Simulation summary

At the rev-vdW-DF2 level, the elementary step Al(CH3CH(CH2)CH3)F2* → CH3CH(CH2)CH3* + AlF2* on Al3Ta(110) with Al termination (remark: this method puts whole depositions too far uphill) shows an energy of reaction with all species adsorbed separately of 0.84 eV.

According to optB88-vdW//r2SCAN+rVV10, the reaction LaCp3 → La(C5H5)2* + C5H5* (LaCp3 = tris(cyclopentadienyl)lanthanum) on clean (110) facet of W (1.13 nm² surface unit cell) (remark: not checked against measurements) has a reaction energy from the separated reactants to the adsorbed products of -2.86 eV.

At the optB88-vdW//r2SCAN+rVV10 level, the reaction [C5H9O2]* + MoCl5 → Cl* + [C5H9O2]MoCl4 at a full inhibitor layer of pivalic acid (bound by tBuCOOH + OH* → C5H9O2* + H2O; 2.8 per nm²) on amorphous SiO2 with 4.1×10¹⁴ OH/cm² (1.45 nm² surface unit cell) (remark: not checked against measurements; one patch of a glass that a learned potential made; the slab has a lower form) shows a reaction energy from the separated reactants to the adsorbed products of -1.04 eV and a net reaction energy with reactants and products at infinite separation of -0.01 eV.

According to optB88-vdW//rev-vdW-DF2, CCN* → CN* + C* on Al/Rh-terminated RhAl(110) (remark: not checked against measurements) has an energy of reaction with all species adsorbed separately of 0.36 eV.

At the rev-vdW-DF2 level, the reaction Ti(N(CH3)2)2CpN* + H* → Ti(N(CH3)2)CpN* + HN(CH3)2* on N/Ti-terminated TiN(100) (remark: this method puts whole depositions too far uphill) shows an energy of reaction with all species adsorbed separately of -1.18 eV.

According to rev-vdW-DF2, H loss from Ta(CH3)(NH3)Cl2* to give Ta(CH3)(NH2)Cl2* and H* on the N-terminated (10-11) facet of epsilon-TaN (remark: this method puts whole depositions too far uphill) has an energy of reaction with all species adsorbed separately of -1.43 eV.

At the optB88-vdW//rev-vdW-DF2 level, the reaction Mo(C6H6)* + O* → Mo(cyclo[CCHCHCHCHCH])* + OH* on Mo(111) (remark: this method puts whole depositions too far uphill) shows an energy of reaction with all species adsorbed separately of 0.55 eV.

According to rev-vdW-DF2//r2SCAN+rVV10, the reaction [C6H17N2Si]* + HfCl4 → Cl* + [C6H17N2Si]HfCl3* at a full inhibitor layer of bis(dimethylamino)dimethylsilane (bound by SiMe2(NMe2)2 → SiC6H17N2* + ½ H2; 1.9 per nm²) on clean (0001) facet of Ru (1.57 nm² surface unit cell) (remark: not checked against measurements) has a reaction energy from the separated reactants to the adsorbed products of -0.60 eV.

According to r2SCAN+rVV10//rev-vdW-DF2, HfNCl3* → HfNCl2* + Cl* on Hf/N-terminated HfN(100) (remark: this method puts whole depositions too far uphill; the program warned about an electronic state) has an energy of reaction with all species adsorbed separately of 0.43 eV.

According to RPBE//r2SCAN+rVV10, the etch step (*N)3SiF + H2O(g) → (*N)2SiF(OH) + *NH (H2O breaking the Si-N back bond) on amorphous Si3N4 with 4.3 NH2 and 4.3 NH per nm² (bonded neighbors of one Si in the initial state: F (1.59 Å), N (1.73 Å), N (1.76 Å), N (1.78 Å), lateral cell area 1.16 nm²) (remark: not checked against measurements; its edge-sharing tetrahedra may be unusually reactive; one patch of a glass that a learned potential made; one site of one small amorphous model; the surface is metastable, as it has a lower form) has a reaction energy ΔEr from the isolated reactants to the product of -1.06 eV.

According to r2SCAN+rVV10, the reaction Hf(NMe2)4 → HfC8H24N4(H)* (in which the surface's O-H bond parts, with what it took from the surface in brackets; Hf(NMe2)4 = tetrakis(dimethylamido)hafnium) at a full inhibitor layer of chlorotrimethylsilane (bound by SiMe3Cl + H* → SiC3H9* + HCl; 2.5 per nm²), less one molecule per cell, on amorphous HfO2 with 6.7×10¹⁴ OH/cm² (1.19 nm² surface unit cell) (remark: not checked against measurements; a product has no bond to the surface, and might desorb; one patch of a glass that a learned potential made) has a reaction energy from the separated reactants to the adsorbed products of -1.05 eV.

At the RPBE//rev-vdW-DF2 level, the splitting of adsorbed CH3C(CH)(CH3)N into adsorbed CH3C(CH)CH3 and one nitrogen adatom on the silicon-terminated (10-11) plane of hexagonal MoSi2 (remark: not checked against measurements) shows an energy of reaction with all species adsorbed separately of 0.22 eV.